Computed values

| crystal | symmetry | system | method | remark | result |
|---|---|---|---|---|---|
| Sn4GeSi3 | R3m | Al substituting for Si (next to 3 Ge and 1 Si), under +1% of biaxial strain in the (0001) plane, 1 in 12 | GGA-PBEsol | - | density of states within about 0.4 eV of the Fermi energy 0.172 states/eV per atom |
| In1 N4 Sc3 | #139 | neutral Va_Sc (site 2 of 2), 32-atom cell | GGA-PBEsol | doubtful: the moment doesn't fit the electron count, so bands are partly filled on this k-mesh | total magnetic moment per cell 1.148 μ_B; largest local spin magnetic moment μ_spin 0.150 μ_B |